Computed values

PBEsol+SOC gives a neutral Si-on-Cl antisite defect (site 1 of 2) in silicon dichloride (SiCl2) in Pnma (24-atom cell) a total magnetization of the cell of 1.004 Bohr magnetons, a largest single-site spin moment (m_max) of 0.250 Bohr magnetons and a magnitude of the largest atomic orbital magnetic moment of 0.000 Bohr magnetons.
HSE06 gives the neutral Mg self-interstitial in Mg3Cd3S4Te2 in Cm (36-atom cell) (remark: doubtful) a total magnetization of the cell of 0.224 Bohr magnetons and a largest single-site spin moment (m_max) of 0.034 Bohr magnetons.
r2SCAN gives a neutral interstitial F atom in Ba2CuWO6 in I4/mmm (30-atom cell) a total magnetization of the cell of 2 Bohr magnetons and a largest single-site spin moment (m_max) of 0.557 Bohr magnetons.
r2SCAN gives In substituting for Al (next to 9 Al and 3 Ni) in NiAl in P-3m1 (1 in 27) (remark: doubtful: the cells may be in different spin or electronic states, so their differences needn't come from the stated change) a total magnetization of the cell of 12.13 Bohr magnetons.
PBEsol predicts that a Bi atom occupying a Te lattice site (6-fold site) in potassium tritelluride (K2Te3) in Pnma (1 in 24) (remark: doubtful: it relaxed to a cell whose proportions differ from the given one's by over 8%) has a total magnetization of the cell of 1 Bohr magnetons and a largest single-site spin moment (m_max) of 0.290 Bohr magnetons.
HSE06+D3(BJ) predicts that a neutral Mo monovacancy (site 1 of 2) in VMo2TaS8 in Pmm2 (24-atom cell) has a total magnetization of the cell of 0.002 Bohr magnetons and a largest single-site spin moment (m_max) of 0.587 Bohr magnetons.
r2SCAN gives a F atom occupying an O lattice site (site 1 of 2) in La2PbTiO6 in R3 (1 in 24) a total magnetization of the cell of 0.999 Bohr magnetons and a largest single-site spin moment (m_max) of 0.261 Bohr magnetons.
PBEsol predicts that a neutral Cr vacancy in K2SrCr2O8 in R-3m (26-atom cell) (remark: doubtful: the cell's symmetry or starting geometry may have kept it from a lower structure) has a total magnetization of the cell of 6 Bohr magnetons and a largest single-site spin moment (m_max) of 1.451 Bohr magnetons.
r2SCAN predicts that a neutral Ir vacancy in Fr4IrO4 in C2/m (36-atom cell) (remark: not the ground state) has a total magnetization of the cell of 11 Bohr magnetons and a largest single-site spin moment (m_max) of 1.491 Bohr magnetons.
PBEsol predicts that a neutral Cs monovacancy in CsRbK2Cl4 in P2/m (32-atom cell) has a total magnetization of the cell of 0.990 Bohr magnetons and a largest single-site spin moment (m_max) of 0.130 Bohr magnetons.
LDA gives an Al atom occupying a Ti lattice site in TiSnS4 in P-3m1 (12.5% Al) (remark: doubtful) a total magnetization of the cell of 0.052 Bohr magnetons and a largest single-site spin moment (m_max) of 0.004 Bohr magnetons.
r2SCAN predicts that Sr substituting for Rb in Rb2PdH6 in Fm-3m (1 in 8) (remark: doubtful) has a total magnetization of the cell of 0.072 Bohr magnetons and a largest single-site spin moment (m_max) of 0.004 Bohr magnetons.
r2SCAN+rVV10 predicts that a K atom occupying a Rb lattice site in RbMgCrF6 in P312 (25% K) has a total magnetization of the cell of 12 Bohr magnetons and a largest single-site spin moment (m_max) of 2.553 Bohr magnetons.
EV93 gives a Fe atom occupying a Mo lattice site (site 1 of 3) in WMo3S6Te2 in P3m1 (1 in 9) a total magnetization of the cell of 2.013 Bohr magnetons and a largest single-site spin moment (m_max) of 1.454 Bohr magnetons.
r2SCAN+rVV10 gives a neutral S-on-Ge antisite defect in CuCrGeS4 in C2/m (28-atom cell) a total magnetization of the cell of 0.000 Bohr magnetons and a largest single-site spin moment (m_max) of 2.715 Bohr magnetons.
WC predicts that a Ga atom occupying a Si lattice site in Cs2SiH6 in Fm-3m (1 in 8) has a total magnetization of the cell of 1 Bohr magnetons and a largest single-site spin moment (m_max) of 0.149 Bohr magnetons.